Calculated properties

Crystal, Space group, Theory, Shear modulus [GPa], Young's modulus [GPa]
Cs8Fe8SnSi15O48, No. 1, r²SCAN+U, 20, 51
MnAsO4, P21/c, r²SCAN, 46, 115
Ta3Pt, Pm-3n, r²SCAN, 109, 283
Zr3O, No. 150, GGA-PBEsol, 62, 161
RbHf3TiN5, No. 11, r²SCAN, 105, 262
BaHgS2, No. 140, r²SCAN+rVV10, 19, 49
Nb2IrAl3, No. 194, r²SCAN, 108, 271
W7Re2B4C7, Pmm2, r²SCAN, 306, 727
TlAgZnGeS4, I-4, r²SCAN+rVV10, 13, 35
CsSnSe2S, P-1, r²SCAN+rVV10, 10, 26
Hf4As8O27, No. 1, r²SCAN, 30, 63
MoIr2, No. 11, r²SCAN, 208, 522
LiMg3Ti7SiO16, No. 1, r²SCAN+U, 71, 184
cesium metavanadate, No. 57, r²SCAN, 13, 34
double perovskite NaLa2TaO6, -, r²SCAN, 56, 143
Hf3Zr3Ta2O6N2S8, No. 1, r²SCAN, 63, 166
ordered In0.5Al0.5P, No. 216, r²SCAN+rVV10, 41, 105
Cu5ZnRuV6O23, P21, r²SCAN+U+rVV10, 39, 101
YTi30C31, No. 148, r²SCAN, 182, 442
NaCu3Mn4O12, No. 204, r²SCAN, 112, 289
Fe9Si12B3O40NH8, P1, r²SCAN+U+rVV10, 16, 43
CrB-type scandium monosilicide, No. 63, r²SCAN, 76, 184
Li4Ag5CuCd4In8Ga2S24, No. 81, r²SCAN, 17, 47
Ca3Ir8Ge4As4, No. 123, GGA-PBEsol, 42, 109
mercury titanate, No. 12, r²SCAN, 39, 107
PbCdBr4, No. 19, r²SCAN+rVV10, 8, 21
KLiNb2O4, No. 164, r²SCAN, 102, 252
Cu15O16, No. 2, r²SCAN+U+rVV10, 27, 75
Th2NS, R-3m, r²SCAN, 67, 174
MgGeO3, R3c, r²SCAN, 119, 300
rubidium orthovanadate, No. 62, r²SCAN, 15, 40
TiRu3O8, Immm, r²SCAN, 102, 270